Calculated properties

## monoclinic CaLa2Ni4Al2 (C2/m, no. 12)
r2SCAN results
plasma frequency ω_p: 3.21 eV
√⟨v_F²⟩: 3.69 ×10⁵ m/s
ρ·λ: 18.6 ×10⁻¹⁶ Ω m²
ω_p,min: 2.56 eV
largest principal value of ω_p: 4.04 eV
ρλ product along the best axis: 12.7 ×10⁻¹⁶ Ω m²

## orthorhombic Ba2Cu2Al (Immm, no. 71)
r2SCAN results
plasma frequency ω_p: 3.31 eV
√⟨v_F²⟩: 3.86 ×10⁵ m/s
ρ·λ: 18.6 ×10⁻¹⁶ Ω m²
ω_p,min: 2.54 eV
largest principal value of ω_p: 4.16 eV
ρλ product along the best axis: 13.3 ×10⁻¹⁶ Ω m²

## orthorhombic Zr3SiO (Cmcm, no. 63)
r2SCAN results
plasma frequency ω_p: 3.01 eV
√⟨v_F²⟩: 4.23 ×10⁵ m/s
ρ·λ: 25.6 ×10⁻¹⁶ Ω m²
ω_p,min: 1.93 eV
largest principal value of ω_p: 3.68 eV
ρλ product along the best axis: 19.6 ×10⁻¹⁶ Ω m²

## trigonal Ba6RhPtAu (P-31c, no. 163)
r2SCAN results
plasma frequency ω_p: 1.95 eV
√⟨v_F²⟩: 3.29 ×10⁵ m/s
ρ·λ: 46.3 ×10⁻¹⁶ Ω m²
ω_p,min: 1.76 eV
largest principal value of ω_p: 2.04 eV
ρλ product along the best axis: 44.2 ×10⁻¹⁶ Ω m²

## tetragonal PdPt7Bi2As2 (I4/mmm, no. 139)
r2SCAN results
plasma frequency ω_p: 4.25 eV
√⟨v_F²⟩: 4.90 ×10⁵ m/s
ρ·λ: 15.4 ×10⁻¹⁶ Ω m²
ω_p,min: 2.67 eV
largest principal value of ω_p: 4.85 eV
ρλ product along the best axis: 12.4 ×10⁻¹⁶ Ω m²

## orthorhombic MoRu3 (Pmmn, no. 59)
r2SCAN results
plasma frequency ω_p: 4.12 eV
√⟨v_F²⟩: 3.31 ×10⁵ m/s
ρ·λ: 10.5 ×10⁻¹⁶ Ω m²
ω_p,min: 3.75 eV
largest principal value of ω_p: 4.37 eV
ρλ product along the best axis: 9.64 ×10⁻¹⁶ Ω m²

## ZrZn5 (P6/mmm)
r2SCAN results
plasma frequency ω_p: 3.41 eV
√⟨v_F²⟩: 4.50 ×10⁵ m/s
ρ·λ: 22.7 ×10⁻¹⁶ Ω m²
ω_p,min: 3.33 eV
largest principal value of ω_p: 3.44 eV
ρλ product along the best axis: 21.7 ×10⁻¹⁶ Ω m²

## tetragonal YPd4As2 (P42/mnm, no. 136)
r2SCAN results
plasma frequency ω_p: 3.70 eV
√⟨v_F²⟩: 4.42 ×10⁵ m/s
ρ·λ: 17.6 ×10⁻¹⁶ Ω m²
ω_p,min: 3.02 eV
largest principal value of ω_p: 4.79 eV
ρλ product along the best axis: 11.0 ×10⁻¹⁶ Ω m²

## monoclinic Sc4BiPSe2 (P2/m, no. 10)
r2SCAN results
plasma frequency ω_p: 3.60 eV
√⟨v_F²⟩: 4.75 ×10⁵ m/s
ρ·λ: 18.9 ×10⁻¹⁶ Ω m²
ω_p,min: 2.72 eV
largest principal value of ω_p: 4.09 eV
ρλ product along the best axis: 15.2 ×10⁻¹⁶ Ω m²

## Ni5P (C2/m)
r2SCAN results
plasma frequency ω_p: 3.16 eV
√⟨v_F²⟩: 2.13 ×10⁵ m/s
ρ·λ: 11.7 ×10⁻¹⁶ Ω m²
ω_p,min: 2.90 eV
largest principal value of ω_p: 3.35 eV
ρλ product along the best axis: 10.5 ×10⁻¹⁶ Ω m²

## Pd5AgGa3 (P63/mcm)
r2SCAN results
plasma frequency ω_p: 5.16 eV
√⟨v_F²⟩: 6.78 ×10⁵ m/s
ρ·λ: 13.4 ×10⁻¹⁶ Ω m²
ω_p,min: 4.78 eV
largest principal value of ω_p: 5.34 eV
ρλ product along the best axis: 12.9 ×10⁻¹⁶ Ω m²

## orthorhombic MnFe5Al4 (Pmm2, no. 25)
r2SCAN results
plasma frequency ω_p: 1.90 eV
√⟨v_F²⟩: 1.89 ×10⁵ m/s
ρ·λ: 29.1 ×10⁻¹⁶ Ω m²
ω_p,min: 1.55 eV
largest principal value of ω_p: 2.34 eV
ρλ product along the best axis: 20.5 ×10⁻¹⁶ Ω m²

## Ca3MgAg4 (P4/mmm)
r2SCAN results
plasma frequency ω_p: 5.32 eV
√⟨v_F²⟩: 6.94 ×10⁵ m/s
ρ·λ: 13.2 ×10⁻¹⁶ Ω m²
ω_p,min: 5.29 eV
largest principal value of ω_p: 5.38 eV
ρλ product along the best axis: 12.1 ×10⁻¹⁶ Ω m²

## Sc2Pd2Ga3Ge (Cm)
r2SCAN results
plasma frequency ω_p: 3.40 eV
√⟨v_F²⟩: 5.28 ×10⁵ m/s
ρ·λ: 25.0 ×10⁻¹⁶ Ω m²
ω_p,min: 2.41 eV
largest principal value of ω_p: 3.82 eV
ρλ product along the best axis: 18.6 ×10⁻¹⁶ Ω m²

## CuNiSe2 (Pc)
r2SCAN results
plasma frequency ω_p: 3.24 eV
√⟨v_F²⟩: 3.73 ×10⁵ m/s
ρ·λ: 19.1 ×10⁻¹⁶ Ω m²
ω_p,min: 2.67 eV
largest principal value of ω_p: 3.95 eV
ρλ product along the best axis: 13.8 ×10⁻¹⁶ Ω m²

## monoclinic CaBi3Ru4O14 (C2, no. 5)
r2SCAN results
plasma frequency ω_p: 1.65 eV
√⟨v_F²⟩: 2.46 ×10⁵ m/s
ρ·λ: 47.8 ×10⁻¹⁶ Ω m²
ω_p,min: 1.22 eV
largest principal value of ω_p: 2.11 eV
ρλ product along the best axis: 29.0 ×10⁻¹⁶ Ω m²